[DFT-LDA] Cu₂AlGaI₈ (C2) (remark: doubtful): orientationally averaged effective hole mass (harmonic average) = 1.557 m0
[DFT (r2SCAN)] Cs₄BeBi₂ (R-3m): orientationally averaged effective hole mass (harmonic average) = 1.367 m0